First-principles data

compound  symmetry  system  method  remark  electronic density of states near the Fermi level (within about 0.4 eV) [states/eV per atom]
Nb2Ta4HfC7  No. 160  P substituting for C (site 2 of 7), x_P = 14.3%  r²SCAN  -  0.361
AcH2  No. 225  F substituting for H, 1 of 32 replaced  AM05  -  0.298
Sc2CO  No. 166  -  GGA-PBEsol  -  0.143
Bi3Se4  No. 166  Pb substituting for Bi (site 1 of 2), 1 of 12 replaced  r2SCAN+rVV10  doubtful  0.294
IrLaGe3  No. 107  neutral antisite Ir on the Ge sublattice (4-fold site), 25-site supercell  TPSS  -  0.346
TaS4  No. 124  -  MS2  -  0.217
TiTa3C4  No. 65  neutral missing Ta atom (site 1 of 2), 32-site supercell  GGA-PBEsol  -  0.245
Bi2YLaSe4  No. 123  -  GGA-PBE  doubtful  0.580